{"compound": "gas-phase reaction In(iPr-fmd)3 + H2O → In(OH)(iPr-fmd)2 + HiPr-fmd", "system": "iPr-fmd: N,N'-diisopropylformamidinato", "method": "transition-state theory on PBE0-D3(BJ)//ωB97M-V", "remark": "not checked against measurements; the saddle lies below the separated products; the reactants first form a complex; the barrier from the reactants' complex may be much higher", "log10 of the rate per molecule in s⁻¹ under 100 Pa of the co-reactant (200 °C)": 5.8, "log10 of the rate per molecule in s⁻¹ under 100 Pa of the co-reactant (300 °C)": 6.1, "log10 of the rate per molecule in s⁻¹ under 100 Pa of the co-reactant (400 °C)": 5.6}
{"compound": "gaseous OsOCl3", "system": "name: trichlorooxoosmium", "method": "binary-encounter-Bethe (BEB) theory on Hartree-Fock orbitals with an ωB97M-V threshold", "remark": "not checked against measurements; Hartree-Fock's electronic state may differ from DFT's", "peak total electron-impact ionization cross section [Å²]": 13.9, "electron energy at the peak of the ionization cross section [eV]": 80}
{"compound": "gas-phase silylation Cu(Me-amd) + SiH4 → Cu(SiH3) + HMe-amd", "system": "HMe-amd: N,N'-dimethylacetamidine, Me-amd: N,N'-dimethylacetamidinate", "method": "PW6B95-D3(BJ)//ωB97X-D3(BJ)", "remark": "not checked against measurements", "reaction enthalpy at 298 K [kJ/mol]": -18.1}
{"compound": "substitutional chlorine impurity (Cl_O) in amorphous In-Ga-Zn-O of composition In:Ga:Zn = 1:3:6", "system": "first coordination shell of the O site before defect formation: Ga 1.85 Å, Zn 1.96 Å, Zn 2.05 Å, In 2.63 Å", "method": "HISS", "remark": "a learned potential made the glass; not checked against measurements; one site in one model", "reaction energy of filling the O vacancy (negative if favourable) (from ½Cl2, charge 0 when empty and +1 when filled, Fermi level at the conduction band minimum) [eV]": -1.84, "reaction energy of filling the O vacancy (negative if favourable) (from ½Cl2, charge +2 when empty and +1 when filled, Fermi level at the conduction band minimum) [eV]": -2.36}
{"compound": "amorphous In-Zn mixed oxide with a molar In-to-Zn ratio of 1:1", "system": "O atom (bonded to 3 In and 1 Zn; 2.70 Å from the defect) at an O vacancy holding two H (charge +2; as one H on metal and a hydroxyl; the missing O was bonded to 3 In and 1 Zn; nearest metals Zn at 1.9 Å, In at 2.2 Å, In at 2.2 Å, In at 2.7 Å and Zn at 3.3 Å)", "method": "r²SCAN", "remark": "such values missed their lab check; a learned potential made the glass; the structure isn't a minimum in HSE06", "quadrupole coupling C_Q of ¹⁷O [MHz]": 1.10, "field-gradient asymmetry η": 0.85}
{"compound": "the gas-phase dissociation CuCl(thf) → CuCl + THF", "system": "thf: tetrahydrofuran", "method": "r2SCAN-D4//ωB97X-D3(BJ)", "remark": "not checked against measurements", "bond dissociation energy at 0 K [eV]": 1.61}
{"compound": "SiBr4 adsorbed on bare CoSi2(111), ending in a Si-Co-Si trilayer", "system": "coverage 0.91 per nm², intact", "method": "r2SCAN+rVV10", "remark": "at best metastable, as a reacted form is lower in r2SCAN+rVV10", "net Bader charge on the adsorbate [e]": -0.03, "work function change on adsorption [eV]": -0.15}
{"compound": "polar orthorhombic HfO2 (space group 29) with cation-site Ca at 3.12% and compensating O vacancies on 1.56% of the O sublattice", "system": "polar-phase (001) in-plane lattice, ε∥ = 0%, this phase in its lowest-energy epitaxial orientation, single quasirandom Hf31CaO63 supercell", "method": "HSE06 on r2SCAN+rVV10 geometries", "remark": "not checked against measurements", "energy relative to the polar Pca21 film [meV per formula unit]": 0.0}
{"compound": "gas-phase dissociative ionization e⁻ + SiMeBr → SiBr⁺ + CH3 + 2 e⁻", "method": "r2SCAN-D4//ωB97X-D3(BJ)", "remark": "not checked against measurements", "thermochemical threshold energy at 0 K [eV]": 10.27}
{"compound": "NiAs-type RhTe", "system": "grain-boundary-free, perfectly rough surfaces (p = 0), orientationally averaged", "method": "r2SCAN+SOC + a Boltzmann size-effect model", "remark": "not checked against measurements; its bulk resistivity comes from a calculation that missed its lab check", "thin-film resistivity at 295 K (5 nm thick) [μΩ cm]": 39.6, "thin-film resistivity at 295 K (10 nm thick) [μΩ cm]": 33.7, "thin-film resistivity at 295 K (20 nm thick) [μΩ cm]": 30.8, "thin-film resistivity at 295 K (50 nm thick) [μΩ cm]": 29.2}
{"compound": "gaseous Co(OAc)2", "system": "name: bis(acetato)cobalt", "method": "ωB97M-V//ωB97X-D3(BJ)", "change in the anion's energy on relaxing from the neutral's geometry (the anion is rearranged) [eV]": -0.77}
{"compound": "amorphous In-Ga-Zn oxide (In:Ga:Zn = 4:1:1)", "system": "O atom (bonded to 2 In, 1 Ga and 1 Zn at 2.12 to 2.20 Å), defect-free, quenched sample 2", "method": "HSE06 on r2SCAN geometries", "remark": "such values missed their lab check; a learned potential made the glass; the sign means little, as η is near 1", "quadrupole coupling C_Q of ¹⁷O [MHz]": 1.80}
{"compound": "Si-doped o-ZrO2 (Pca2₁) at 12.5% of the cation sites, with the dopants layered in successive adjacent cation planes perpendicular to a", "system": "σ = 0, Zr28Si4O64 simulation cell, monodomain, direction 1 = longest axis, direction 3 = +P defined from the fluorite structure", "method": "r²SCAN", "remark": "not checked against measurements", "elastic constant C11 [GPa]": 315, "elastic constant C22 [GPa]": 367, "elastic constant C33 [GPa]": 371, "elastic constant C23 [GPa]": 140, "elastic constant C13 [GPa]": 108, "elastic constant C12 [GPa]": 138}
{"compound": "Cu2O(100) with 5.6 bridging OH/nm² (model of native copper oxide)", "system": "HfCl4 adsorbed on a full inhibitor layer of (dimethylamino)trimethylsilane (bound by SiMe3(NMe2) + H* → SiC3H9* + C2H7N; 2.8 per nm²), less one molecule per cell,, simulation cell cross-section 1.43 nm²", "method": "transition-state theory on optB88-vdW//r2SCAN+rVV10", "remark": "not checked against measurements; with estimated vibrations", "Arrhenius activation energy of molecular desorption (250 °C) [eV]": 1.59, "log10 of the rate constant of molecular desorption in s⁻¹ (150 °C)": -0.9, "log10 of the rate constant of molecular desorption in s⁻¹ (250 °C)": 2.7, "log10 of the rate constant of molecular desorption in s⁻¹ (350 °C)": 5.1}
{"compound": "organosilicate glass (SiCOH) with one methyl group to each Si (modelled as Si22C22O33H66)", "system": "reaction Si-CH3 + H2O → Si-OH + CH4 of one molecule with one Si-CH3 bond, at one 1.85 Å bond picked for a low transition state, with the attacked Si bonded to 2 O and 2 C, and the leaving C to 3 H and 1 Si at angles of 111°, 111° and 113° to the bond", "method": "r2SCAN+rVV10", "remark": "this method missed its lab check on reaction energies; the glass is a bond-switching model", "free energy of reaction (each gas at 1 bar, with the by-product removed to the gas, 25 °C) [eV]": -1.15, "free energy of reaction (each gas at 1 bar, with the by-product removed to the gas, 400 °C) [eV]": -1.12, "free energy of reaction (each gas at 1 bar, with the by-product removed to the gas, 900 °C) [eV]": -1.05}
{"compound": "hydroxylated wurtzite ZnO(0001), with 5.6 bridging OH per nm²", "system": "surface Zn atom (bonded to 4 O; 1.4 Å below the surface's top heavy atom; one of 6 alike)", "method": "r2SCAN ΔSCF on r2SCAN+rVV10 geometries", "remark": "the slab has an unscreened polarization field", "final-state (screening) part of the Zn 2p3/2 shift (relative to the substrate's own line) [eV]": 0.14}
{"compound": "zincblende Si0.5Ge0.5", "system": "missing Ge atom (v_Ge), an ordered alloy, charge -2, spin 1, about D2d symmetry, nucleus: Ge with 4 Si at 2.41 to 2.51 Å, 2.51 Å from the atom with the most spin, mean of 4 alike", "method": "r2SCAN on HSE06 geometries", "remark": "a lower, rearranged state exists; the state is in doubt", "net spin on the atom (in its Voronoi cell) [electrons]": 0.062}
{"compound": "the gas-phase dissociative ionization e⁻ + MoOBr4 → MoOBr3⁺ + Br + 2 e⁻", "method": "CCSD(T)//ωB97X-D3(BJ)", "remark": "not checked against measurements; some of this molecule's thresholds have a large triples correction", "thermochemical threshold energy at 0 K [eV]": 9.63}
{"compound": "polar orthorhombic (Pca21) HfO2 with N on 1.56% of the anion sites and F on 1.56% of the anion sites", "system": "σ = 0, Hf32O62NF simulation cell, monodomain, direction 1 = longest axis, direction 3 = +P defined from the fluorite structure", "method": "GGA-PBEsol", "remark": "not checked against measurements", "piezoelectric constant d33 [pm/V]": -1.7, "piezoelectric constant d31 [pm/V]": -2.6, "piezoelectric constant d32 [pm/V]": -1.9, "piezoelectric constant d15 [pm/V]": -2.5, "piezoelectric constant d24 [pm/V]": 7.2, "piezoelectric constant d33,f of a clamped film (along c) [pm/V]": -3.08}
{"compound": "CH2CNH(ads) → CH2CN(ads) + H(ads) on Al-terminated RuAl(100)", "method": "RPBE//rev-vdW-DF2", "remark": "not checked against measurements", "reaction energy (each species adsorbed separately) [eV]": 0.26}
{"compound": "amorphous SiO2 film surface with an areal OH density of 4.1/nm²", "system": "reaction Si(nBu)(OH)3 → C4H11O3Si* + H* (by O-H scission, opening one of the surface's Si-O bonds; Si(nBu)(OH)3 = butyltrihydroxysilane), simulation cell cross-section 1.45 nm²", "method": "rev-vdW-DF2//r2SCAN+rVV10", "remark": "r2SCAN+rVV10 missed its lab check on barriers; one patch of a glass that a learned potential made; the slab has a lower form", "activation barrier (from the adsorbed state) [eV]": 1.02, "transition-state energy (relative to the separated reactants) [eV]": -0.28}
{"compound": "AcBbA BcCaB-stacked α-In2Se3 bilayer with the fourfold-coordinated sides facing inward", "system": "2 GPa pressure applied perpendicular to the layers, first letter is the lowest site, anion sites in capitals", "method": "rev-vdW-DF2 with spin-orbit coupling", "remark": "not checked against measurements; a layer's own planes slip at some shifts, so it may keep its form only by symmetry", "valence band maximum relative to the vacuum above (at Γ) [eV]": -6.478, "share of the valence band maximum on layer 1 from the bottom [%]": 1, "share of the valence band maximum on layer 2 from the bottom [%]": 99, "conduction band minimum relative to the vacuum above (at Γ) [eV]": -6.033, "share of the conduction band minimum on layer 1 from the bottom [%]": 46, "share of the conduction band minimum on layer 2 from the bottom [%]": 54}
{"compound": "MoF4* dissociation to MoF3* + F* at the (321) surface of molybdenum", "method": "harmonic transition-state theory on r2SCAN+rVV10//rev-vdW-DF2", "remark": "the same calculation in rev-vdW-DF2 missed its lab check on barriers", "log10 of the forward rate constant in s⁻¹ (200 °C)": 11.2, "log10 of the forward rate constant in s⁻¹ (300 °C)": 11.5, "log10 of the forward rate constant in s⁻¹ (400 °C)": 11.8, "log10 of the backward rate constant in s⁻¹ (300 °C, per site at unit coverages)": 4.8}
{"compound": "clean W(110) surface", "system": "reaction Si2Cl6 → Si(SiCl3)Cl2* + Cl* at a full inhibitor layer of (dimethylamino)trimethylsilane (bound by SiMe3(NMe2) → SiC5H14N* + ½ H2; 2.0 per nm²), surface cell area 1.48 nm², p = 10 Pa", "method": "transition-state theory on optB88-vdW//r2SCAN+rVV10", "remark": "not checked against measurements; from a constrained structure, not a true saddle; other bonds change too; the inhibitors move aside, over an unknown barrier; the top may be a constrained point on the way into the layer; with estimated vibrations", "log10 of the reverse rate constant in s⁻¹ (400 °C)": -14.1}
{"compound": "gas-phase dissociation Nb(NEt2) → Nb + NEt2", "method": "ωB97M-V//ωB97X-D3(BJ)", "remark": "not checked against measurements", "bond dissociation energy at 0 K [eV]": 3.29}
{"compound": "atomic H adsorbed on Ru(0001) precovered with 1.3 dmpd per nm²", "system": "1.59 nm² cell, dmpd: 2,4-dimethylpentadienyl", "method": "RPBE//rev-vdW-DF2", "remark": "the same calculation in rev-vdW-DF2 missed its lab check on clean surfaces; the clean surface's cell may differ in width", "change in adsorption energy from the clean surface (positive if weaker) [eV]": 0.06}
{"compound": "an isolated pair of neutral Tc and Pd atoms", "system": "lowest electronic state found", "method": "scalar-relativistic r2SCAN", "highest occupied orbital energy (1.3 Å apart) [eV]": -3.73, "highest occupied orbital energy (1.4 Å apart) [eV]": -3.79, "highest occupied orbital energy (1.5 Å apart) [eV]": -3.85, "highest occupied orbital energy (1.6 Å apart) [eV]": -3.57, "highest occupied orbital energy (1.8 Å apart) [eV]": -4.28, "highest occupied orbital energy (2 Å apart) [eV]": -4.50}
{"compound": "Si-doped monoclinic Hf0.5Zr0.5O2 (P21/c) with 9.38% of cation sites substituted", "system": "unstressed, disorder represented by a single Zr15Hf14Si3O64 quasirandom cell", "method": "HSE", "remark": "not checked against measurements; the monoclinic phase is strongly distorted", "calculated band gap (counting any defect levels) [eV]": 5.65}
{"compound": "gaseous Ru(dmbd)⁻", "system": "doublet, anion of: (2,3-dimethylbutadiene)ruthenium", "method": "r2SCAN-D4//ωB97X-D3(BJ)", "electronic energy of the quartet relative to the doublet [eV]": 0.28}
{"compound": "the aqueous cleavage of the Sc-O bond of ScF2(H2O)-OSc(OH)2(H2O) (a cluster model of Sc2O3) by HF with H3O⁺", "system": "3 further explicit waters, etchant at 1 mol/L, its parts already together, a path on which the metal first binds the new group", "method": "r2SCAN-D4/SMD//B3LYP-D4", "remark": "this method missed its lab check; the metal has fewer neighbors than in many solids, so may react far more easily than its film; the metal may hold too few waters; ωB97M-V's barriers on metals are below measured ones; forms with a further bridge, which can be much lower, were left out", "Gibbs energy barrier at 25 °C (largest rise from the reactants or any minimum reached first) [kJ/mol]": 43.7, "log10 of the Eyring rate per bond in s⁻¹ (25 °C, 1 mol/L of preassociated etchant)": 5.1}
{"compound": "amorphous In-Zn mixed oxide with a molar In-to-Zn ratio of 1:3", "system": "O atom (bonded to 3 In and 1 Zn; 3.13 Å from the defect) at an O vacancy holding one H (charge +1; as H on metal; the missing O was bonded to 1 In and 3 Zn; nearest metals Zn at 2.0 Å, Zn at 2.0 Å, In at 2.4 Å, Zn at 2.4 Å and Zn at 3.2 Å)", "method": "LAK on r2SCAN geometries", "remark": "such values missed their lab check; a learned potential made the glass", "quadrupole coupling C_Q of ¹⁷O [MHz]": 2.86}
{"compound": "clean Si(001)-2×1", "system": "band of the symmetric Si-H stretch of SiH3 bonded to Ge (one mode per cell) at the reacting site after the step SiH4(g) → SiH3* + H* (at neighbouring atoms of two dimers in one row (bare Si and bare Ge)), 2.4 nm² cell", "method": "r2SCAN+rVV10", "remark": "not checked against measurements; this method's intensities are noisy on Si and Ge, and weak ones by twofold or more; the product may have lower forms", "infrared intensity (per cell, field normal to the surface) [km/mol]": 21}